{"formula": "p(2×2)-O/Pt(111) (0.25 ML, fcc hollow)", "case": "C atom (in C9H15Pt; bonded to 3 H and Pt; 5.1 Å above the adsorbate-free surface's top heavy atom) of the adsorbed product of the step Pt(MeCp)Me3 → C9H15Pt* + H* (Pt(MeCp)Me3 dissociates at a C-H bond of the ring's methyl), adsorbed at a surface density of 0.94 × 10¹⁴ per cm²", "xc": "r²SCAN on r²SCAN+rVV10 geometries", "remark": "the program warned about the relaxation's electronic state; the product may have lower forms; a charge-transfer final state, so the main line may lie higher", "Q_Bader of C (final state, incl. core-hole charge) [e]": -1.04, "core-hole-induced increase in the adsorbate's Bader electron count (overestimates CT)": 0.83}